First-principles data

tetragonal MgLaY (No. 107) (+3.38% shear deformation between [110] and [001]) was studied in HSE12, where its DOS near E<sub>F</sub> (about ±0.4 eV) equals 0.909 states/eV per atom, its strain energy per atom equals 3.734 meV atom⁻¹ and its shear stress σ<sub>s</sub> equals 1.136 GPa. Within PET-OMat-S (machine-learned potential), orthorhombic Mg<sub>3</sub>Zn<sub>2</sub>Cu (No. 65) is found to have a volume of 17 A^3/atom. Within r²SCAN, tetragonal Ir<sub>2</sub>CuZn<sub>5</sub> (No. 139) (keeping the Ni<sub>2</sub>CuZn<sub>5</sub> lattice) is found to have a DOS near E<sub>F</sub> (about ±0.2 eV) of 0.363 states/eV per atom. cubic Cu<sub>6</sub>SnSb (No. 225) was studied in HSE, where its DOS near E<sub>F</sub> (about ±0.2 eV) equals 0.284 states/eV per atom. L10 IrMn (P4/mmm) (+3.6% shear strain between [110] and [001]) was studied in GGA-PBEsol, where its calculated bandgap energy equals 0.0 eV. monoclinic HfTa<sub>2</sub>Pt<sub>2</sub>S<sub>10</sub> (No. 12) (+1.5% (100) biaxial strain) was studied in DFT-LDA, where its DOS near E<sub>F</sub> (about ±0.4 eV) equals 0.322 states/eV per atom. Within DFT-LDA, tetragonal Y<sub>4</sub>HfRu (No. 123) (keeping the Sc<sub>4</sub>HfRu lattice) is found to have a DOS near E<sub>F</sub> (about ±0.2 eV) of 0.995 states/eV per atom. Within r²SCAN, monoclinic Li<sub>2</sub>PbO<sub>3</sub> (No. 15) is found to have a frequency of the lowest Γ-point optical mode (negative values denote imaginary frequencies) of 59.23 1/cm, a lattice thermal conductivity (κ<sub>xx</sub> + κ<sub>yy</sub> + κ<sub>zz</sub>)/3 at 300 K of 6.131 W/m·K and a mean phonon thermal conductivity κ<sub>ph</sub> at 300 K, excluding phonon-isotope scattering of 6.151 W/m·K.